Simulation summary

r2SCAN+rVV10 run on 14H-lead(II) iodide, 2D sheet, 1L finished: conduction band minimum below the vacuum level = 3.67 eV
rVV10 run on orthorhombic RuRhAl12 [Amm2, #38] finished: electronic DOS in a window of about ±0.4 eV centered on the Fermi energy = 0.331 states/eV per atom
SevenNet-l3i5 (machine-learned potential) run on orthorhombic Pb4SnTe5 [Immm, #71] finished: bulk modulus B = 39 GPa
r2SCAN run on tetragonal Li4SSe [P4/mmm, #123], neutral sulfur-site vacancy, 48-atom simulation cell finished: theoretical largest energy gap near the Fermi level = 1.991 eV, theoretical ε(lowest unoccupied) − ε(highest occupied) = 1.312 eV
B1WC run on MgZn5STe2Se3 [Pm] (remark: doubtful: it includes the strain energy of another functional's geometry) finished: ΔH_mix relative to MgZn5SSe5 (Pm) and MgZn5STe5 (Pm) = 3.114 meV atom⁻¹
N12 run on HfZr2Ti2N5 [I4mm] (remark: doubtful: it includes the strain energy of another functional's geometry) finished: formation energy from the elements = -1.62 eV atom⁻¹
HSE06 run on BeZn2Te3, film with its surfaces parallel to the (100) planes, approximately 8 Å thick, {110} in cubic notation finished: theoretical VBM–CBM gap = 2.75 eV
optB88-vdW run on tetragonal LaSc5Al4 [P4/mmm, #123], yttrium dopant on a lanthanum site, 1 out of 4 finished: electronic DOS in a window of about ±0.4 eV centered on the Fermi energy = 0.708 states/eV per atom
LDA run on CdHg2ZnS4 [I-42m], (100) surface, 8.6 Å film finished: IP = 6.16 eV
HSE06 run on orthorhombic Cu2HgSiTe4 [Pmn2_1, #31] finished: mass density = 6.376 g/cc, mean distance to the closest neighbouring atom = 2.578 Å, unit-cell edge length a = 8.644 Å, b = 7.373 Å, c-axis lattice parameter = 7.079 Å, mean Te–neighbor distance (4 nearest neighbors) = 2.643 Å [measured: Cu2HgSiTe4 (stannite, I-42m): density = 6.551 g/cm³ (300 K, X-ray)]
PBEsol run on full-Heusler MnCo2Sn, gallium dopant on a tin site, 12.5% Ga substitution finished: electronic DOS in a window of about ±0.4 eV centered on the Fermi energy = 0.480 states/eV per atom, spin polarization around the Fermi energy = 49.15 %, net magnetic moment of the simulation cell (spin only) = 39.2 Bohr magnetons, highest spin moment of any atom = 3.190 Bohr magnetons
PBEsol run on tetragonal PtPd8 [I4/mmm, #139] finished: atomic volume = 14.6 Å³/atom
LDA run on trigonal W3MoS5Te3 [P3m1, #156], neutral antisite molybdenum on the tungsten sublattice (site 2 of 3), 36-atom simulation cell finished: theoretical ε(lowest unoccupied) − ε(highest occupied) = 0.000 eV
r2SCAN-L run on tetragonal RbKMgH4 [I4mm, #107] (remark: doubtful: it includes the strain energy of another functional's geometry) finished: formation energy from the elements = -0.34 eV atom⁻¹
PBEsol run on PtHg, film with its surfaces parallel to the (110) planes, around 8 angstroms thick, outermost mercury swapped out for silver finished: work function φ = 5.08 eV
HSE12s+SOC run on Ta3Cu2AuZn6 [Cmmm] finished: theoretical VBM–CBM gap = 0.00 eV